First-principles data

Within PBEsol ΔSCF on r2SCAN+rVV10 geometries, an N atom (in C6H18N3Si; bonded to 2 C and Si) of reacted SiH(NMe2)3 (split into C6H18N3Si (on N and Si) and H (on N)) on bare (0001) face of beta-Si$_{3}$N$_{4}$ (areal coverage of 0.67 per square nanometer) (remark: its lab check passed, but had no case like this; the surface is metastable, as it has a lower form; other products may be lower) is found to have a core-level N 1s binding energy (from the vacuum level of the adsorbate-free surface, calibrated to one measured line) of 404.01 eV and a core-level N 1s binding-energy shift (relative to the substrate's own line) of 1.20 eV.